crystal	symmetry	method	result	expt.
triclinic Ba$_{4}$Bi$_{2}$O$_{9}$	P$\bar{1}$	r²SCAN	mean Bader charge (Ba) 1.59 e; mean Bader charge (Bi) 2.51 e; mean Bader charge (O) -1.27 e	-
rhombohedral Y$_{3}$Ni$_{2}$Al$_{7}$	R$\bar{3}$m	r²SCAN	shear modulus 71.8 GPa; Young's modulus 173 GPa; Poisson ratio 0.21; density 4.42 g/cm³; hydrostatic bulk modulus 98.5 GPa; universal anisotropy index 0.05	-
orthorhombic CaTi$_{2}$O$_{4}$	Pmmn	r²SCAN+U	magnetic moment 0.00 μB/atom	-
CaSnS3	Pnma	r²SCAN	theoretical least direct gap 1.42 eV; theoretical band gap with spin-orbit coupling 1.13 eV	CaSnS3 (orthorhombic, Pnma): band gap 1.72 eV (film)